Computed values

crystal & system & theory & remark & shortest distance from La to F [Å] & mean change in the bond vectors far from the dopants [Å] \\
\hline
6-cation-layer unsupported (101) slab of anatase TiO2 (space group I41/amd) & 2×1 in-plane supercell, bare slab, 1 La replacing Ti plus 1 F replacing O in a 39 Å² cell, dopants in the topmost cation layer & r2SCAN+rVV10 & not checked against measurements & 2.27 & 0.01 \\